Simulation summary

ZrMnCoGe [F-43m, #216], at the lattice parameters of TiMnCoGe by GGA-PBEsol => lowest zone-center optical phonon frequency (negative if imaginary) 253.0 cm^-1
Na3Ag3Sb2 [R-3m, #166], [0001] axis strained uniaxially by -1% by HSE06 => lowest zone-center optical phonon frequency (negative if imaginary) 41.73 cm^-1
Ruddlesden-Popper Ba2ZrO4, (001)-plane biaxial strain: -4.5%, cell clamped out of plane by SevenNet-l3i5+D3(BJ) (machine-learned potential) => lowest zone-center optical phonon frequency (negative if imaginary) 100.0 cm^-1
BaPdO3 [P63/mmc, #194] by GGA-PBEsol => lowest zone-center optical phonon frequency (negative if imaginary) -60.56 cm^-1
L12 TiIr3 [Pm-3m] by rev-vdW-DF2 => lowest zone-center optical phonon frequency (negative if imaginary) 129.2 cm^-1
CaPbSSe [R3m, #160] by GGA-PBEsol => lowest zone-center optical phonon frequency (negative if imaginary) 68.86 cm^-1, lattice thermal conductivity (κxx + κyy + κzz)/3 at 300 K 2.086 W/(m·K), lattice thermal conductivity perpendicular to the c axis at 300 K 2.094 W/(m·K), κL along the c axis at 300 K 2.071 W/(m·K), directionally averaged lattice thermal conductivity at 300 K without isotope scattering 2.096 W/(m·K)
Ge3SnS2Se2 [Cmmm, #65] by HSE06 => lowest zone-center optical phonon frequency (negative if imaginary) -166.6 cm^-1
NaLaSn2O6 [R3, #146] by HSE12s (remark: doubtful) => lowest zone-center optical phonon frequency (negative if imaginary) -48.42 cm^-1